## HfGeO4 (P-421m)
PBE results
remark: without LO-TO splitting
highest Γ-point phonon frequency: 787 cm⁻¹

## rhombohedral HgTe2Zn (R3m, no. 160)
LDA results
lowest zone-center optical phonon frequency (negative if imaginary): 28.89 cm⁻¹

## SnSi3C2Ge2 (Pm)
PBEsol results
atomic volume: 16 Å3/atom

## orthorhombic HfSi8V3 (Amm2, no. 38), -0.75% [001] uniaxial strain
PBE results
mean density of states in a window of roughly ±0.4 eV centred on EF: 0.549 states/eV per atom